Simulation summary

PET-OMat-S (machine-learned potential) gives tetragonal NbScO4 (P-4m2) a frequency of the lowest Γ-point optical mode (negative values denote imaginary frequencies) of -130.4 cm^-1.
DFT-PBEsol predicts that ZrScGa4 (P6/mmm) has a frequency of the lowest Γ-point optical mode (negative values denote imaginary frequencies) of 59.74 cm^-1.
SevenNet-0 (machine-learned potential) predicts that Cs2Ba2AsSb (P4mm) (remark: doubtful: it relaxed to a cell whose proportions differ from the given one's by over 8%) has a frequency of the lowest Γ-point optical mode (negative values denote imaginary frequencies) of 31.20 cm^-1.
DFT-PBEsol gives tetragonal Zn2CoFeZr8 (I4/mmm) a frequency of the lowest Γ-point optical mode (negative values denote imaginary frequencies) of 70.58 cm^-1.
PET-OMat-S (machine-learned potential) predicts that tetragonal CuRh8 (I4/mmm) has a frequency of the lowest Γ-point optical mode (negative values denote imaginary frequencies) of 134.0 cm^-1.
BLYP predicts that rhombohedral CsLaSeTe (R3m) has a frequency of the lowest Γ-point optical mode (negative values denote imaginary frequencies) of 43.73 cm^-1.
optPBE-vdW gives rhombohedral AlZnNSe (R3m) a frequency of the lowest Γ-point optical mode (negative values denote imaginary frequencies) of 97.40 cm^-1.
DFT-PBEsol gives hexagonal Pd2ZrZn (P63/mmc) a frequency of the lowest Γ-point optical mode (negative values denote imaginary frequencies) of 69.81 cm^-1.
SevenNet-0 (machine-learned potential) gives rhombohedral Zn3CdS3Se (R3m) a frequency of the lowest Γ-point optical mode (negative values denote imaginary frequencies) of -69.34 cm^-1.
MACE-MPA-0 (machine-learned potential) gives tetragonal Pd4Ta (I4/m) a frequency of the lowest Γ-point optical mode (negative values denote imaginary frequencies) of 99.00 cm^-1.
DFT-PBEsol gives tetragonal AuAgCo4Y6 (I4/mmm) a frequency of the lowest Γ-point optical mode (negative values denote imaginary frequencies) of 54.31 cm^-1.
CHGNet 0.3.0 (machine-learned potential) predicts that MnCoF6 (R-3) has a frequency of the lowest Γ-point optical mode (negative values denote imaginary frequencies) of 104.4 cm^-1.
DFT-PBEsol predicts that quaternary Heusler CrFeCoGe (F-43m) has a frequency of the lowest Γ-point optical mode (negative values denote imaginary frequencies) of 231.2 cm^-1.
rVV10 gives cubic C4H12Br4FeN (F-43m) a frequency of the lowest Γ-point optical mode (negative values denote imaginary frequencies) of 39.29 cm^-1.
SevenNet-0 (machine-learned potential) gives tetragonal ZrSiSe4 (I41/amd) a frequency of the lowest Γ-point optical mode (negative values denote imaginary frequencies) of -33.97 cm^-1.
SevenNet-l3i5 (machine-learned potential) predicts that tetragonal Bi2CoLa4 (I4/mmm) has a frequency of the lowest Γ-point optical mode (negative values denote imaginary frequencies) of 28.02 cm^-1.